{"compound": "a-SiO2 with F coverage of 4.1 nm⁻²", "system": "C atom (in CH3; bonded to 3 H, and to Si of the surface) of reacted AlMe3 (split into C2H6Al (on F and O) and CH3 (on Si)), adsorbed at an areal density of 0.69/nm²", "method": "PBEsol ΔSCF on r²SCAN+rVV10 geometries", "remark": "not checked against measurements; one small patch, and a learned potential made the glass; the surface is metastable, as it has a lower form; other products may be lower", "core-level C 1s binding-energy shift (relative to C bonded to 3 H and Al in gaseous AlMe3) [eV]": 0.96}
{"compound": "TiN(111) with a complete O monolayer at the would-be N positions and 1/3 ML of H bound to O", "system": "C atom (in C4H8O; bonded to H, C and O, and to O of the surface) of reacted butanal (turned into C4H9O2 (with OH from the slab, on Ti)), adsorbed at an areal density of 1.08/nm²", "method": "RPBE ΔSCF on r²SCAN+rVV10 geometries", "remark": "not checked against measurements; an idealized termination; other products may be lower", "core-level C 1s binding-energy shift (relative to C bonded to H, O and C in gaseous butanal, after adding the adsorbate-free surface's work function) [eV]": -2.66}
{"compound": "4H-SiC", "space_group": "P63mc", "system": "Nb on Si's site, 4H polytype, charge +1, on the Si site with 4 C at 1.88 to 1.89 Å, atom: C with 4 Si at 1.90 to 1.93 Å, 3.0 Å from the defect", "method": "PBEsol ΔSCF on r²SCAN geometries", "remark": "such values missed their lab check", "core-level C 1s binding-energy shift (relative to the same site in the perfect crystal) [eV]": 0.56, "core-level C 1s binding-energy shift (relative to the mean over C's sites in the perfect crystal) [eV]": 0.59}
{"compound": "Si(100)(2×1) with 0.5 ML OH and 0.5 ML H paired on each dimer, with OH confined to one side of the row", "system": "C atom (in C3H6O2; bonded to 2 H and 2 C) of reacted EtCOOH (inserted into a surface Si-Si bond), adsorbed at an areal density of 0.85/nm²", "method": "HSE06 ΔSCF on r²SCAN+rVV10 geometries", "remark": "not checked against measurements; other products may be lower", "core-level C 1s binding-energy shift (relative to C bonded to 2 H and 2 C in gaseous EtCOOH) [eV]": -1.96}
{"compound": "Al2O3(0001) (α phase, clean surface)", "system": "C atom (bonded to 3 C and Pt) of intact adsorbed Pt(MeCp)Me3, adsorbed at an areal density of 0.73/nm²", "method": "r²SCAN ΔSCF on r²SCAN+rVV10 geometries", "remark": "not checked against measurements", "core-level C 1s binding-energy shift (relative to C bonded to 3 C and Pt in gaseous Pt(MeCp)Me3) [eV]": 0.08, "initial-state part of the C 1s shift (relative to C bonded to 3 C and Pt in gaseous Pt(MeCp)Me3) [eV]": 0.93, "final-state (screening) part of the C 1s shift (relative to C bonded to 3 C and Pt in gaseous Pt(MeCp)Me3) [eV]": -0.85}
{"compound": "Ru(0001)-(1×1)-H with H in all fcc hollows", "system": "C atom (bonded to 3 H and C) of intact adsorbed BuNH2, adsorbed at an areal density of 0.99/nm²", "method": "PBEsol ΔSCF on r²SCAN+rVV10 geometries", "remark": "not checked against measurements; the hole is probably overscreened in this small cell", "core-level C 1s binding-energy shift (relative to C bonded to 3 H and C in gaseous BuNH2, after adding the adsorbate-free surface's work function) [eV]": -0.57}
{"compound": "bare Rh(111) surface", "system": "C atom (bonded to H and 2 C, and to Rh of the surface; one of 2 alike) of intact adsorbed pyrrole, adsorbed at an areal density of 1.01/nm²", "method": "RPBE ΔSCF on r²SCAN+rVV10 geometries", "remark": "not checked against measurements", "core-level C 1s binding-energy shift (relative to C bonded to H and 2 C in gaseous pyrrole, after adding the adsorbate-free surface's work function) [eV]": -0.36}
{"compound": "bare TiSi2 (001) substrate (C54 phase)", "system": "C atom (in C8H21N2Si; bonded to 3 H and C; one of 6 alike) of reacted SiH2(NHtBu)2 (split into C8H21N2Si (on Si and Ti) and H (on Si)), adsorbed at an areal density of 0.64/nm²", "method": "RPBE ΔSCF on r²SCAN+rVV10 geometries", "remark": "not checked against measurements; the thin slab distorts; the surface is metastable, as it has a lower form; other products may be lower; the hole is probably overscreened in this small cell", "core-level C 1s binding-energy shift (relative to C bonded to 3 H and C in gaseous SiH2(NHtBu)2, after adding the adsorbate-free surface's work function) [eV]": -1.20}
{"compound": "hydroxylated bixbyite In2O3(111), with 3.4 bridging OH per nm²", "system": "C atom (in C2H5S; bonded to 2 H, C and S) of the adsorbed product of the step OH* + EtSH → SEt* + H2O, coverage 0.56 per nm²", "method": "PBEsol ΔSCF on r²SCAN+rVV10 geometries", "remark": "not checked against measurements; the product may have lower forms", "core-level C 1s binding-energy shift (relative to C bonded to 2 H, C and S in gaseous EtSH) [eV]": -1.95}
{"compound": "pristine NiSi(010) in the Pnma setting with b as the smallest lattice parameter", "system": "C atom (bonded to 3 H and C) of intact adsorbed acetic acid, adsorbed at an areal density of 0.89/nm²", "method": "r²SCAN ΔSCF on r²SCAN+rVV10 geometries", "remark": "not checked against measurements; the thin slab distorts; the surface is metastable, as it has a lower form; at best metastable, as a reacted form is lower", "core-level C 1s binding-energy shift (relative to C bonded to 3 H and C in gaseous AcOH, after adding the adsorbate-free surface's work function) [eV]": -2.14, "initial-state part of the C 1s shift (relative to C bonded to 3 H and C in gaseous AcOH, after adding the adsorbate-free surface's work function) [eV]": 0.00, "final-state (screening) part of the C 1s shift (relative to C bonded to 3 H and C in gaseous AcOH, after adding the adsorbate-free surface's work function) [eV]": -2.14}
{"compound": "bare Cu(111) surface", "system": "C atom (bonded to 3 H and Si) of intact adsorbed SiH3Me, adsorbed at an areal density of 1.14/nm²", "method": "PBEsol ΔSCF on r²SCAN+rVV10 geometries", "remark": "not checked against measurements", "core-level C 1s binding-energy shift (relative to C bonded to 3 H and Si in gaseous SiH3Me, after adding the adsorbate-free surface's work function) [eV]": -1.56}
{"compound": "clean NiAl(110) surface", "system": "C atom (bonded to 3 H and C; one of 2 alike) of intact adsorbed acetone, adsorbed at an areal density of 1.08/nm²", "method": "PBEsol ΔSCF on r²SCAN+rVV10 geometries", "remark": "not checked against measurements", "core-level C 1s binding-energy shift (relative to C bonded to 3 H and C in gaseous acetone, after adding the adsorbate-free surface's work function) [eV]": -2.07}
{"compound": "amorphous Si3N4 with 4.3 NH2 and 4.3 NH per nm²", "system": "C atom (in C7H6O; bonded to H, O and C, and to N of the surface) of reacted benzaldehyde (inserted into a surface Si-N bond), coverage 0.86 per nm²", "method": "HSE06 ΔSCF on r²SCAN+rVV10 geometries", "remark": "not checked against measurements; one small patch, and a learned potential made the glass; the surface is metastable, as it has a lower form; other products may be lower", "core-level C 1s binding-energy shift (relative to C bonded to H, O and C in gaseous benzaldehyde) [eV]": -1.22}
{"compound": "clean m-HfO2(-111)", "system": "C atom (bonded to 3 C and Ru; one of 2 alike) of intact adsorbed Ru(EtCp)2, adsorbed at an areal density of 0.76/nm²", "method": "HSE06 ΔSCF on r²SCAN+rVV10 geometries", "remark": "not checked against measurements", "core-level C 1s binding-energy shift (relative to C bonded to 3 C and Ru in gaseous Ru(EtCp)2) [eV]": 0.18}
{"compound": "dimerized (100) surface of Si0.5Ge0.5 with (2×1) periodicity and one hydrogen atom adsorbed on each dimer atom", "system": "C atom (in C6H18HfN3; bonded to 3 H and N; one of 6 alike) of the adsorbed product of the step Si-H* + Hf(NMe2)4 → Si-Hf(NMe2)3* + HNMe2, adsorbed at an areal density of 0.82/nm²", "method": "r²SCAN ΔSCF on r²SCAN+rVV10 geometries", "remark": "not checked against measurements; one random arrangement of the alloy; the product may have lower forms", "core-level C 1s binding-energy shift (relative to C bonded to 3 H and N in gaseous Hf(NMe2)4) [eV]": -0.18, "initial-state part of the C 1s shift (relative to C bonded to 3 H and N in gaseous Hf(NMe2)4) [eV]": 0.86, "final-state (screening) part of the C 1s shift (relative to C bonded to 3 H and N in gaseous Hf(NMe2)4) [eV]": -1.04}
{"compound": "clean a-InGaZnO4 slab", "system": "C atom (bonded to 3 H and N; C-N 1.48 Å) of intact adsorbed (3-dimethylaminopropyl)dimethylindium, adsorbed at an areal density of 0.86/nm²", "method": "HSE06 ΔSCF on r²SCAN+rVV10 geometries", "remark": "not checked against measurements; one small patch, and a learned potential made the glass; partly dissociated, with a bond stretched by over 18%; at best metastable, as a reacted form is lower", "core-level C 1s binding-energy shift (relative to C bonded to 3 H and N in gaseous InMe2(dmp)) [eV]": 0.85}
{"compound": "bare Mo(110)", "system": "C atom (in CH3; bonded to 3 H, and to 3 Mo of the surface) of the adsorbed product of the step NMe2* → NMe* + CH3* (earlier: NMe2 is adsorbed alone), coverage 0.89 per nm²", "method": "RPBE ΔSCF on r²SCAN+rVV10 geometries", "remark": "not checked against measurements; the product may have lower forms", "core-level C 1s binding-energy shift (relative to C bonded to 3 H and N in gaseous HNMe2, after adding the adsorbate-free surface's work function) [eV]": -2.60}
{"compound": "bare Co(0001) surface", "system": "C atom (bonded to O and 2 C, and to Co of the surface; one of 2 alike) of intact adsorbed acetylacetone (enol), adsorbed at an areal density of 1.19/nm²", "method": "r²SCAN ΔSCF on r²SCAN+rVV10 geometries", "remark": "not checked against measurements", "core-level C 1s binding-energy shift (relative to C bonded to O and 2 C in gaseous Hacac, 1.31, 1.38 and 1.49 Å from its heavy neighbours, after adding the adsorbate-free surface's work function) [eV]": -2.52, "initial-state part of the C 1s shift (relative to C bonded to O and 2 C in gaseous Hacac, 1.31, 1.38 and 1.49 Å from its heavy neighbours, after adding the adsorbate-free surface's work function) [eV]": 1.01, "final-state (screening) part of the C 1s shift (relative to C bonded to O and 2 C in gaseous Hacac, 1.31, 1.38 and 1.49 Å from its heavy neighbours, after adding the adsorbate-free surface's work function) [eV]": -3.53}
{"compound": "clean RuAl(110) surface", "system": "C atom (bonded to 3 H and In) of intact adsorbed InMe3, adsorbed at an areal density of 1.00/nm²", "method": "RPBE ΔSCF on r²SCAN+rVV10 geometries", "remark": "not checked against measurements; at best metastable, as a reacted form is lower", "core-level C 1s binding-energy shift (relative to C bonded to 3 H and In in gaseous InMe3, after adding the adsorbate-free surface's work function) [eV]": -1.56}
{"compound": "SiO2/4H-SiC stack with (0001) and (000-1) interfaces (model 3)", "system": "C atom (bonded to 4 Si at 1.80 to 1.88 Å; 2.6 Å from the defect's centre; 1.5 Å into the 4H-SiC from the interface at the Si face (0001) of 4H-SiC) at a C dangling bond (backed by three Si, a C adatom on the hollow site) (charge -1; 0.4 Å into the amorphous SiO2 from the interface at the Si face (0001) of 4H-SiC) in a stack", "method": "HSE06 ΔSCF", "remark": "atoms' shifts narrowly missed their lab check; one small model of the interface", "core-level C 1s binding-energy shift (relative to the mean line inside the 4H-SiC without the defect) [eV]": -1.34}